Q: What does DFT-r2SCAN give for C substituting for Si at the coincidence interface of tetragonal WSi2(110) with Ti-terminated TiN(111) (one solute atom per 0.71 nm², matched at 4:9 surface cells, rotated by 0.2°, TiN strained by 1.2% and 0.4%) (remark: not checked against measurements; an idealized interface, with no sites tried inside the TiN; the conductor would break within itself first)?
A: The free-surface segregation energy from a substitutional site in bulk WSi2 (negative if bound) (solute on the WSi2 fracture surface) is -1.82 eV.

Task: estimate the DFT-r2SCAN result for S substituting for W at the coincidence interface of tetragonal WSi2(110) with Si-terminated 3C-SiC(111) (1 solute per 0.71 nm², 4:9 surface unit cell match, twist angle 0.2°, SiC strain -1.7% and -2.5%) (remark: not checked against measurements; an idealized interface, with no sites tried inside the SiC).
Answer: free-surface segregation energy from a substitutional site in bulk WSi2 (negative if bound) (solute on the WSi2 fracture surface) -5.74 eV

Q: What does DFT-r2SCAN give for As in place of Si at the WSi2(110) (tetragonal) / TaN(0001) (WC-type, Ta-terminated) coincidence interface (1 solute per 0.71 nm², 4:9 surface unit cell match, twist angle 0.2°, TaN strain 3.1% and 2.3%) (remark: not checked against measurements; an idealized interface, with no sites tried inside the TaN; the host has moments that may be an artifact; the conductor would break within itself first)?
A: The free-surface segregation energy from a substitutional site in bulk WSi2 (negative if bound) (solute on the WSi2 fracture surface) is -1.33 eV.